First-principles data

r2SCAN+rVV10//rev-vdW-DF2 predicts that H2* dissociation to 2 H* on Ru(10-15) + 2.4 Me-amd/nm² (1.69 nm² cell, Me-amd: N,N'-dimethylacetamidinate) (remark: the same calculation in rev-vdW-DF2 missed its lab check on clean surfaces' barriers; the clean surface's cell may differ in width) has a ΔETS relative to the clean surface (gas-phase reference for both) of 0.33 eV.
optB88-vdW//rev-vdW-DF2 gives HCHO* → HCO* + H* on Rh(111) with 2.5 nm⁻² of preadsorbed N,N'-dimethylacetamidinate (1.57 nm² cell, Me-amd: N,N'-dimethylacetamidinate) (remark: the same calculation in rev-vdW-DF2 missed its lab check on clean surfaces' barriers; the clean surface's cell may differ in width) a ΔETS relative to the clean surface (gas-phase reference for both) of -0.14 eV.
r2SCAN+rVV10//rev-vdW-DF2 gives MoCl5(ads) → MoCl4(ads) + Cl(ads) on Mo(321) at a Si precoverage of 5.4 nm⁻² (1.11 nm² cell) (remark: the same calculation in rev-vdW-DF2 missed its lab check on clean surfaces' barriers; the clean surface was searched harder than the layer; the clean surface's value is doubtful) a ΔETS relative to the clean surface (gas-phase reference for both) of 3.17 eV.